Calculated properties

AuCu3-type Sn3La by AM05 -> lowest q = 0 optical phonon frequency ν_opt (minus sign if imaginary) 64.89 cm⁻¹
AgMgSb [F-43m] by DFT-PBEsol -> lowest q = 0 optical phonon frequency ν_opt (minus sign if imaginary) 137.7 cm⁻¹
ZnPbS2 [R-3m] by DFT (LDA) -> lowest q = 0 optical phonon frequency ν_opt (minus sign if imaginary) 84.92 cm⁻¹
SnRuPb2O6 [I4/m] by SevenNet-0 (machine-learned potential) -> lowest q = 0 optical phonon frequency ν_opt (minus sign if imaginary) -109.2 cm⁻¹
CoPd3Cu2Sn6 [P-3m1] by MACE-MPA-0 (machine-learned potential) -> lowest q = 0 optical phonon frequency ν_opt (minus sign if imaginary) 43.45 cm⁻¹
B2 NiAl [Pm-3m], -1% uniaxial strain along [111] by DFT-PBEsol -> lowest q = 0 optical phonon frequency ν_opt (minus sign if imaginary) 301.1 cm⁻¹
Bi6AuGa3In2 [P3m1] by PET-OMAD-S (machine-learned potential) -> lowest q = 0 optical phonon frequency ν_opt (minus sign if imaginary) 12.98 cm⁻¹
NiSi2 [Fm-3m] by DFT-r2SCAN -> lowest q = 0 optical phonon frequency ν_opt (minus sign if imaginary) 318.0 cm⁻¹